Computed values

crystal & symmetry & case & theory & remark & result \\
\hline
monoclinic GaAl2AsSb2 & Cm & neutral vacant Al site (next to 1 As and 3 Sb), 36-atom cell, from the pure elements & HSE & doubtful: it includes the strain energy of another functional's geometry & defect formation energy 3.64 eV \\
tetragonal Mn2Pd9Al & P4/mmm & - & r²SCAN & - & density of states within about 0.4 eV of the Fermi level 0.739 states/eV per atom; spin polarisation near the Fermi level -12.03 %; largest spin moment on one atom 4.243 μB \\
Lu4SeS3 & Pm-3m & - & DFT-LDA & doubtful: it includes the strain energy of another functional's geometry & energy of formation -1.95 eV/atom \\
monoclinic Cd2Zn6Se5STe2 & Cm & - & PET-OMat-S (machine-learned potential) & - & shear modulus (Hill average) 22.05 GPa; Young's modulus (Hill average) 57.58 GPa; highest zone-centre vibration of the computed cell 256.7 cm⁻¹; energy of mixing from CdZn3Se3Te and CdZn3S3Te in the Imm2 structure 1.287 meV/atom; Poisson's ratio (Hill average) 0.306; longitudinal speed of sound in a polycrystal 3.910 km/s \\
tetragonal Ni2AuCu & I-4m2 & - & EAM (force field) & - & shear modulus (Hill average) 37.80 GPa; Young's modulus (Hill average) 102.8 GPa; elastic constant C11 147.4 GPa; elastic constant C12 111.3 GPa; elastic constant C13 109.5 GPa; elastic constant C33 146.2 GPa \\
triclinic Na2Te2AsPO10 & P1 & - & HSE & - & energy of mixing from NaTePO5 and NaTeAsO5 in the P-1 structure 4.401 meV/atom \\
Sc4AsTe3 & I4/mmm & (100) surface, 14.2 Å film & r²SCAN+SOC & - & work function 3.23 eV \\
Pb3SSeTe & Imm2 & In substituting for Pb (site 3 of 3), 6.67% In & HLE16 & - & theoretical widest gap near the Fermi level 0.886 eV; theoretical gap between filled and empty levels 0.000 eV \\
Ca2Cu2Ga & - & slab model of the (100) surface, about 8 Å thick & AM05 & - & theoretical band gap 0.00 eV \\
tetragonal La2Pd2Pb & P4/mbm & substitutional Au impurity at the Pd site, 1 in 12 & HSE & - & substitution energy 0.34 eV \\
orthorhombic Bi2SeO6 & Ccce & - & GGA-PBEsol & - & bulk modulus 114 GPa \\
orthorhombic MnFe2Co3 & Cmmm & (010) face, 8.0 Å film & SOGGA & - & density of states within about 0.2 eV of the Fermi level 1.119 states/eV per atom; spin polarisation near the Fermi level -27.89 %; largest spin moment on one atom 3.185 μB \\